DFT results

## KLiGeF$_6$ (space group P312)
GGA-PBEsol results
bulk modulus: 29 GPa

## CaCu$_2$Sn$_2$ (space group C2/m), -1% uniaxial deformation along [001]
GGA-PBEsol results
lowest ω$_{opt}$(Γ) (< 0 if imaginary): 96.38 cm⁻¹